Calculated properties

Task: estimate the DFT-LDA result for rhombohedral Nb2Co3Ir (No. 166).
Answer: density of states within about 0.2 eV of the Fermi level 1.568 states/eV per atom